Calculated properties

crystal & method & remark & result \\
\hline
a-Si0.58Al0.33Sr0.09Ox & r2SCAN+rVV10 & a learned potential made the glass & k_min(300 K) in the Cahill-Pohl model 1.1 W/m·K; Cahill-Pohl lower limit to the thermal conductivity at high T 1.3 W/m·K; longitudinal sound velocity 6.00 km s⁻¹; shear-wave velocity VS 3.56 km s⁻¹ \\
amorphous Sn55Ga35Zn10 oxide & r2SCAN with HSE06's shift & a learned potential made the glass & n at 633 nm 2.025 \\